DFT results

When BaIn2PbO6 (R-3) is calculated with DFT-HSE06, the energy of formation is -1.63 eV per atom.
We ran DFT-HSE06 on Sr2NH (P-3m1) and found that its energy of formation is -0.56 eV per atom.
When AgCo2CuO4 (P-6m2) is calculated with DFT-PBEsol, the energy of formation is -0.88 eV per atom.
We ran MS2 on AgNiSrZn (R3m) (remark: doubtful: it includes the strain energy of another functional's geometry) and found that its energy of formation is -0.04 eV per atom.
We ran DFT-PBEsol on AuOScSe (Cmme) and found that its energy of formation is -1.76 eV per atom.
We ran DFT (LDA) on MgHgSe2 (I-42d) (remark: doubtful: it includes the strain energy of another functional's geometry) and found that its energy of formation is -0.68 eV per atom.
We ran PET-OMat-S (machine-learned potential) on MnNb3 (Cmmm) and found that its energy of formation is 0.04 eV per atom.
We ran r2SCAN+SOC on B6Mo2Ta3W (C2) and found that its energy of formation is -0.69 eV per atom.
When ordered Sc0.625Al0.375N (Immm) is calculated with BEEF-vdW (remark: doubtful: it includes the strain energy of another functional's geometry), the energy of formation is -1.50 eV per atom.
When Ca2CuNPt (P4/mmm) is calculated with PET-OMat-S (machine-learned potential), the energy of formation is -0.64 eV per atom.
We ran PET-OMat-S (machine-learned potential) on Au2NiSn2 (P-6m2) and found that its energy of formation is -0.14 eV per atom.
When V3RuN (Pm-3m) is calculated with GAM, the energy of formation is -0.28 eV per atom.
We ran GAM on ordered GaP0.5As0.5 (P2_1/m) and found that its energy of formation is -0.19 eV per atom.
When Ge6PbSi (I-4) is calculated with SevenNet-l3i5 (machine-learned potential), the energy of formation is 0.09 eV per atom.
We ran DFT-PBEsol on Y3Ni2Ag (P4/mmm) and found that its energy of formation is -0.35 eV per atom.
We ran rev-vdW-DF2 on AgPdSc (I4mm) and found that its energy of formation is -0.60 eV per atom.